an extra Zr atom in hydrogenated amorphous silicon carbonitride (SiCN:H) with 39% H, charge +2, mean over cells' lowest sites; DFT (r2SCAN) (remark: this method missed its lab check; the glass is a bond-switching model); distance between Zr and the closest atom: 1.94 Å
single interstitial Zr atom in a-Si3N4, charge +4, mean over cells' lowest sites; DFT (r2SCAN) (remark: this method missed its lab check; a learned potential made the glass; the guest binds to a flaw of the glass in some cells); distance between Zr and the closest atom: 2.01 Å
Co (P63/mmc), Zr at an Co lattice site, (0001)⟨11-20⟩ edge dislocation,, Burgers vector 1/3⟨11-20⟩, line along ⟨1-100⟩, glide plane (0001), one defect per 8.7 Å of line; RPBE; Zr nearest-neighbour distance in bulk: 2.62 Å; Löwdin charge of Zr in the bulk: -0.28 e; local magnetic moment of Zr in the bulk host (Hirshfeld partitioning): 0.43 μB